Crystal & Symmetry & Case & Method & Remark & Result \\
\hline
Ag₂Al₅ & #166 & Nᵢ× center, 28-atom cell & r2SCAN meta-GGA & - & density of states within about 0.4 eV of the Fermi energy 0.315 states/eV per atom \\
BaZrPI & #160 & - & PET-OMat-S (machine-learned potential) & without LO-TO splitting & ω_max(Γ) 306 1/cm \\
BiSb₃S₆ & #8 & - & PET-OMAD-S+D3(BJ) (machine-learned potential) & doubtful: it relaxed to a cell whose proportions differ from the given one's by over 8% & VRH shear modulus G 19.50 GPa; Young's modulus (Voigt–Reuss–Hill average) 49.99 GPa; largest normal-mode wavenumber at the simulation cell's Brillouin-zone center 312.2 1/cm; formation energy referenced to the C2/m phases of Sb₂S₃ and Bi₂S₃ 7.899 meV atom⁻¹; isotropic Poisson ratio (VRH) 0.282 \\
Ag₃Cu₂In & #187 & Pd_Ag center (next to 12 Ag), 1 in 12 & DFT (PBEsol) & - & substitution energy E_sub -0.23 eV \\
GeHf₂O₆ & #21 & - & DFT (PBE) & - & a 6.039 Å; lattice constant b 10.12 Å; unit-cell edge length c 6.531 Å \\
Au₅Ga & #155 & V_Ga× center, 24-atom cell & DFT (PBEsol) & - & average outward movement of the atoms coordinating the defect site -0.026 Å; maximum atomic displacement in the host lattice 0.034 Å \\
Bi₂OS₂ & - & free-standing 2D crystal & HSE06+D3(BJ) & - & theoretical VBM–CBM gap 2.78 eV \\
LuScTaNbO₈ & #3 & - & MACE-MPA-0 (machine-learned potential) & - & transverse sound velocity v_t of the polycrystalline aggregate 2.952 km s⁻¹; Debye characteristic temperature from elastic data 425.8 K \\
CaPd₂As₂ & #139 & (100)-oriented surface, 6.4 Å film & r2SCAN meta-GGA & - & ⟨d_NN⟩ 2.582 Å; slab thickness d between the centres of the outermost atoms 4.709 Å; shortest nearest-neighbor distance 2.435 Å \\
VMoH & Cm & (010) surface, 4.7 Å film & AM05 & - & density of states within about 0.2 eV of the Fermi energy 0.852 states/eV per atom \\
WMoN2 & P-3m1 & (10-10) surface, 9.8 Å film & DFT (PBE) & doubtful: it includes the strain energy of another functional's geometry & specific surface energy 1.98 J m⁻² \\
PtTe & #166 & Sb_Te center, 25% Sb & LDA (VWN) & - & density of states within about 0.4 eV of the Fermi energy 0.490 states/eV per atom \\
ordered Hf₀.₅Zr₀.₅N & #166 & (101̄0)-oriented surface, 4.6 Å film & DFT (PBEsol) & - & ⟨d_NN⟩ 2.067 Å; slab thickness d between the centres of the outermost atoms 3.378 Å; shortest nearest-neighbor distance 2.012 Å \\
Hf₃MoW₂C₃N₃ & #157 & - & MACE-MPA-0 (machine-learned potential) & - & VRH shear modulus G 88.84 GPa; Young's modulus (Voigt–Reuss–Hill average) 235.2 GPa; largest normal-mode wavenumber at the simulation cell's Brillouin-zone center 458.5 1/cm; formation energy referenced to the P3m1 phases of HfMoCN and HfWCN 2.077 meV atom⁻¹ \\
C54 TiGe2 & Fddd & - & SCAN & - & density of states within about 0.2 eV of the Fermi energy 0.345 states/eV per atom \\
ZrNbC₂ & #166 & (112̄0)-oriented surface, 8.0 Å film & r2SCAN meta-GGA & - & work function Φ 3.42 eV \\